{"formula": "TiNb2C3", "sg": "C2/c", "xc": "r2SCAN", "volume per atom [Å^3/atom]": 10.9}
{"formula": "TiMn", "sg": "Pm-3m", "case": "transition: Curie", "xc": "r2SCAN", "energy of the spin-disordered state relative to the magnetically ordered state [meV per spin]": 106, "fraction of the local moment magnitude retained in the spin-disordered state [%]": 93, "pressure difference Δp (magnetically disordered minus ordered) [GPa]": -1.0}
{"formula": "Sr2CaTi3O9", "sg": "P4/mmm", "xc": "DD-r²SCANH with spin-orbit coupling", "calculated band-gap energy [eV]": 3.76}
{"formula": "CoNi4Be", "sg": "P4/mmm", "xc": "r2SCAN", "volume per atom [Å^3/atom]": 9.9}